formula	system	theory	remark	result
α-quartz SiO2(0001) with 9.7 geminal silanols per nm²	ordered monolayer of the silanetriol C8H20O3Si (O-H* + R-Si(OH)3 → O-Si(OH)2R* + H2O, R = octyl), 4.87 molecules per nm², 1 per cell	rev-vdW-DF2	not checked against measurements; the silanes aren't cross-linked	reaction energy per molecule (from the uncoated surface and the gas, negative if favourable) -0.97 eV; reaction energy per area (from the uncoated surface and the gas, negative if favourable) -4.7 eV/nm²
adsorbed CN on Ru(0001)	-	rev-vdW-DF2	-	net Bader charge on the adsorbate -0.77 e; work function change on adsorption (one adsorbate per 1.02 nm²) 0.18 eV; highest harmonic wavenumber of the adsorbate 1589 cm-1
F-covered monoclinic HfO2(-111), 18.3 F atoms/nm²	ligand transfer F* + HCl → Cl* + HF, which hands Cl to a top Hf atom (originally bonded to 5 F and 3 O), cell area 1.31 nm²	r²SCAN+rVV10	the ligand ends on another atom; the starting site has a lower form; the surface is metastable, as it has a lower form	zero-point correction to the reaction energy (from the separated reactants to the separated products) 0.04 eV
underdense amorphous InGaZnO4 of density 5.24 g/cm³	O atom (bonded to 1 In, 1 Ga and 1 Zn; 2.85 Å from the defect) at an O vacancy holding one H (charge +1; as H on metal; the missing O was bonded to 1 In, 1 Ga and 1 Zn; nearest metals Ga at 1.6 Å, Zn at 2.1 Å, In at 2.5 Å, Zn at 3.0 Å and In at 3.6 Å)	LAK on r²SCAN geometries	such values missed their lab check; a learned potential made the glass	quadrupole coupling C_Q of ¹⁷O 4.98 MHz
bare W(110) versus amorphous SiO2 with 4.1 OH per nm²	initial uptake of (cyclopentadienyl)tris(dimethylamido)hafnium after the inhibitor trimethoxy(phenyl)silane (100 Pa; a layer with a one-molecule gap in each cell wherever it stays), precursor at 10 Pa	transition-state theory on optB88-vdW//r²SCAN+rVV10 (no better than guessing on published processes)	r2SCAN+rVV10 missed its lab check on sticking probabilities; first steps on ideal surfaces, not a film's selectivity; one patch of a glass that a learned potential made; the slab has a lower form; this approach missed its lab check on selectivity; uptake on W(110) may be too high	log10 of the uptake rate on W(110) over that on SiO2 (150 °C) 0.0; log10 of the uptake rate on W(110) over that on SiO2 (250 °C) -0.4; log10 of the uptake rate on W(110) over that on SiO2 (350 °C) -1.9
initially bare bixbyite Y2O3(111), after adsorbing 9.3 HF per nm²	1.94 nm² cell	r²SCAN+rVV10	a rebuilt layer, which a real surface needn't reach	mean Bader charge (added H bonded to 1 O) 0.61 e; mean H-O bond length (added H bonded to 1 O) 0.973 Å
F-terminated Si(111) (one F per surface Si atom)	etch step (*Si)2SiF2 + HCl(g) → (*Si)SiClF2 + *SiH (HCl breaking the Si-Si back bond; once the site has reacted with 1 F2), in-plane cell area of 1.15 nm²	RPBE//r²SCAN+rVV10	r2SCAN+rVV10 missed its lab check on barriers; an adsorbed atom starts beneath the surface	activation barrier (from the adsorbed state) 1.90 eV; transition-state energy (relative to the separated reactants) 1.96 eV; overall barrier (largest rise from any state to a later one) 1.96 eV